| Crystal | Symmetry | Theory | Unit-cell parameter a [angstrom] | Cell length b [angstrom] | Lattice constant c [angstrom] |
|---|---|---|---|---|---|
| V2Cr2W2Si5 | Ibam | PBE | 7.634 | 15.95 | 4.790 |